Calculated properties

We ran r2SCAN+rVV10 on Ag3PTe4 (Pmn21) and found that its ΔHf is 0.04 eV per atom. When NaGe₁₀MoTe₈Se₄ (#156) is calculated with r2SCAN+rVV10, the ΔHf is -0.15 eV per atom. When CsAg₂I₃ (#115) is calculated with r2SCAN+rVV10, the ΔHf is -0.77 eV per atom. We ran r2SCAN+rVV10 on Cs₂SiTe₃ (#84) and found that its ΔHf is -0.81 eV per atom. When KBeSiH₅ (#12) is calculated with DFT (r2SCAN), the ΔHf is -0.16 eV per atom. We ran r2SCAN+rVV10 on BiMo2O7F (P-1) and found that its ΔHf is -2.06 eV per atom. When Li4C3 (C2/m) is calculated with r2SCAN+rVV10, the ΔHf is -0.09 eV per atom. When Cu₃ZnInSnO₆ (#5) is calculated with HSEsol, the ΔHf is -1.25 eV per atom. When ThPo₂ (#164) is calculated with r2SCAN+U+rVV10, the ΔHf is -1.02 eV per atom. We ran r2SCAN+rVV10 on Pb14GdAgS16 (R-3m) and found that its ΔHf is -0.77 eV per atom. We ran r2SCAN+rVV10 on PbWTe3 (Pnma) and found that its ΔHf is -0.13 eV per atom. We ran DFT (r2SCAN) on CuZrNS (#166) and found that its ΔHf is -1.27 eV per atom.